PBEsol on HSE06 geometries run on m-HfO2, interstitial Ru (Ru_{i}), +3 charge state, S = 1/2, near-Ci symmetry finished: integrated spin density summed over all Hf sites = 0.01 electrons, integrated spin density summed over all O sites = 0.29 electrons, integrated spin density summed over all Ru sites = 0.70 electrons